Within HSE06+D3, V2O5 (space group Pnma) is found to have a net magnetic moment μ of 0.0 μB/atom.

orthorhombic Ti$_3$Zr$_2$Pb$_5$O$_{15}$ (space group Cmm2) was studied in r²SCAN, where its net magnetic moment μ equals 0.0 μB/atom.

monoclinic BiYO$_4$ (space group P2$_1$/c) was studied in r2SCANh, where its net magnetic moment μ equals 0.0 μB/atom.

tetragonal FeNb$_8$ (space group I4/mmm) was studied in r²SCAN (remark: the magnetic order is undecided), where its net magnetic moment μ equals 0.0 μB/atom.

Within r²SCAN, Ti2CuIn (space group P4/mmm) is found to have a net magnetic moment μ of 0.0 μB/atom.

Within r²SCAN, Ba4In6O13 (space group Iba2) is found to have a net magnetic moment μ of 0.0 μB/atom.

Al2SbAs (space group I-42d) was studied in HSE06+D3, where its net magnetic moment μ equals 0.0 μB/atom.

Within HSEsol, Ba2CdAsP (space group Cmc21) is found to have a net magnetic moment μ of 0.0 μB/atom.

rhombohedral Au$_6$Rb$_{12}$O (space group R$\bar{3}$) was studied in r2SCAN+rVV10, where its net magnetic moment μ equals 0.0 μB/atom.

Within r2SCAN+rVV10, SmP3O9 (space group C222_1) (remark: 4f moments left out) is found to have a net magnetic moment μ of 0.0 μB/atom.

tetragonal Ir$_5$Y$_2$P$_2$ (space group P4/mmm) was studied in r²SCAN, where its net magnetic moment μ equals 0.0 μB/atom.

Within HSE06+D3, tetragonal SnIn$_2$CdAs$_4$ (space group I$\bar{4}$2m) is found to have a net magnetic moment μ of 0.0 μB/atom.

Within r2SCAN+rVV10, trigonal Ga$_2$Se (space group P$\bar{3}$m1) is found to have a net magnetic moment μ of 0.0 μB/atom.

NiPdGe2 (space group P21/m) was studied in r²SCAN, where its net magnetic moment μ equals 0.0 μB/atom.

Within r²SCAN, G-phase Al$_{16}$Co$_7$Ti$_6$ is found to have a net magnetic moment μ of 0.1 μB/atom.

CaB2C6 (space group P6/mmm) was studied in r2SCAN+rVV10, where its net magnetic moment μ equals 0.0 μB/atom.